Au₄Ga (space group I4̄2m)
functional: DFT (r2SCAN)
length of lattice vector a: 5.859 Å
lattice parameter c: 5.505 Å
volumetric mass density: 15.07 g/cm³
average nearest-neighbor distance: 2.577 Å

ordered Ta₀.₅Nb₀.₅Co₂ (space group P6₃mc), spins ferromagnetic
functional: DFT (PBEsol)
near-Fermi-level density of states (DOS, window half-width ≈ 0.4 eV): 1.453 states/eV per atom
spin polarisation of the electronic states near the Fermi level: -2.84 %

Sc₂Pd₃Au₄ (space group C2/m)
functional: DFT (PBEsol)
volume per atom: 16 Å³/atom

wurtz-stannite AgCd₂GaS₄, -4.5% biaxial strain in the (001) plane, other dimensions held
functional: DFT (r2SCAN)
average nearest-neighbor distance: 2.317 Å
min. S–1NN distance: 2.232 Å
first-shell S bond distance (max.): 2.494 Å

VSn2S3Te2Se (space group Cm)
functional: r2SCAN+rVV10
net magnetic moment μ: 0.1 μB per atom

TaV₃Co₄Ge₄ (space group P1̄)
functional: DFT (PBEsol)
E_f: -0.4 eV atom⁻¹

Ru₂Ni₉As (space group P4/mmm)
functional: PET-OMat-S (machine-learned potential)
isotropic shear modulus μ (Hill approximation): 66.66 GPa
Hill-averaged Young's modulus: 179.0 GPa
elastic stiffness c11: 247.8 GPa
elastic stiffness c12: 167.8 GPa
elastic stiffness c13: 159.2 GPa
elastic stiffness c33: 242.2 GPa

AgBC₄N₄ (space group P4̄3m)
functional: BLYP
volume per atom: 20 Å³/atom

LaMoN2 (space group R-3m)
functional: PBEsol+DMFT
maximum long-time d-shell magnetic moment in the paramagnetic phase: 0.332 μ_B
maximum instantaneous local moment of a d shell: 1.772 μ_B
QP mass enhancement: 1.226

MgMn₂GeO₆ (space group R3)
functional: DFT (PBEsol)
remark: not the ground state
volume per atom: 10 Å³/atom

C₈H₁₀N₂O₆ (space group P1), +1.2% uniaxial strain along [100]
functional: rVV10
calculated E_g^dir: 2.816 eV

ordered In₀.₄Ga₀.₆P (space group Imm2), -0.8% biaxial strain in the (100) plane
functional: hybrid DFT (HSE06)
first-shell Ga bond distance (max.): 2.405 Å
lattice strain perpendicular to the (100) planes: 0.485 %

Cs2Li4ReO6 (space group P-3m1), on the lattice of Cs2Li4UO6
functional: hybrid DFT (HSE06)
remark: doubtful: two programs disagree under PBEsol
maximum local spin moment: 0.457 μ_B

LaZnGe (space group P63/mmc)
functional: SevenNet-l3i5 (machine-learned potential)
bulk modulus: 68 GPa

C₂H₁₂In₂N₂ (space group P2₁/c)
functional: PET-MAD-S 1.6+D3(BJ) (machine-learned potential)
volume per atom: 11 Å³/atom

C₄H₆N₂Te₃ (space group P2₁/c)
functional: r2SCAN+D4
calculated bandgap: 1.7 eV

arsenopyrite-type FeAsSe
functional: DFT (PBEsol)
electron band mass: 3.03 m_e

ordered KZr₀.₅Ti₀.₅O₃ (space group Cm), +1.6% uniaxial strain along [100]
functional: DFT (r2SCAN)
volume per atom: 13 Å³/atom

PbSe (space group Pm3̄m), at 2 GPa
functional: DFT (r2SCAN)
average Fermi velocity: 4.816 10⁵ m/s

BaSiV2O8 (space group P-3m1)
functional: CHGNet 0.3.0 (machine-learned potential)
isotropic shear modulus μ (Hill approximation): 27.81 GPa
Hill-averaged Young's modulus: 74.07 GPa
elastic stiffness c11: 157.9 GPa
elastic stiffness c12: 94.29 GPa
elastic stiffness c13: 39.31 GPa
elastic stiffness c33: 75.55 GPa

MgMoN₂ (space group P3m1), P3m1 order with 25% unlike pairs
functional: PET-OMAD-S (machine-learned potential)
polycrystalline transverse sound velocity: 4.238 km/s
Debye temperature from elastic constants: 657.0 K

TiIr (space group Pm3̄m)
functional: r2SCAN+rVV10
remark: doubtful
average Fermi velocity: 2.932 10⁵ m/s

CI₂OS (space group P2₁/c)
functional: r2SCAN+D3(BJ)
lowest optical phonon frequency at Γ (imaginary shown as negative): 19.33 cm^-1
orientationally averaged electronic relative permittivity ε_r,∞: 4.742
static refractive index n(0) averaged over directions: 2.178

IrSn (space group Pm3̄m)
functional: OFR2
near-Fermi-level density of states (DOS, window half-width ≈ 0.2 eV): 1.044 states/eV per atom
average Fermi velocity: 3.993 10⁵ m/s
relative energy vs. the P63/mmc polymorph: 374.0 meV per atom